{"compound": "L12 ZnPt3", "space_group": "Pm-3m", "method": "r²SCAN", "remark": "doubtful: it includes the strain energy of another functional's geometry", "ΔH_f [eV atom⁻¹]": -0.4}
{"compound": "Fe3CoPdNi", "space_group": "P4mm", "method": "MACE-MPA-0 (machine-learned potential)", "ΔH_f [eV atom⁻¹]": 0.0}
{"compound": "RuNi2Si6", "space_group": "P-3m1", "method": "rSCAN", "remark": "doubtful: it includes the strain energy of another functional's geometry", "ΔH_f [eV atom⁻¹]": -0.3}
{"compound": "Co2PtNiSi4", "space_group": "Pm", "method": "GGA-PBE", "ΔH_f [eV atom⁻¹]": -0.6}
{"compound": "Cu2NiAl", "space_group": "Fm-3m", "method": "SevenNet-l3i5 (machine-learned potential)", "ΔH_f [eV atom⁻¹]": -0.2}
{"compound": "GaScO3", "space_group": "R3c", "method": "MACE-MPA-0+D3(BJ) (machine-learned potential)", "ΔH_f [eV atom⁻¹]": -2.9}
{"compound": "Hf3Nb3Al6C10", "space_group": "P-3m1", "method": "SevenNet-l3i5 (machine-learned potential)", "ΔH_f [eV atom⁻¹]": -0.5}
{"compound": "Rb4GaVF12", "space_group": "P-3m1", "method": "PET-MAD-S 1.6 (machine-learned potential)", "ΔH_f [eV atom⁻¹]": -3.1}
{"compound": "FeCo5Pd2", "space_group": "P3m1", "method": "GGA-PBEsol", "remark": "doubtful: it includes the strain energy of another functional's geometry", "ΔH_f [eV atom⁻¹]": 0.1}
{"compound": "Na4Cl3Br", "space_group": "P4/mmm", "method": "SevenNet-0 (machine-learned potential)", "ΔH_f [eV atom⁻¹]": -1.7}
{"compound": "Co3Pt2Ni3", "space_group": "P-4m2", "method": "SevenNet-l3i5 (machine-learned potential)", "ΔH_f [eV atom⁻¹]": -0.1}
{"compound": "Zn2V2Ta2O9", "space_group": "P-3c1", "method": "PBE+U", "ΔH_f [eV atom⁻¹]": -2.6}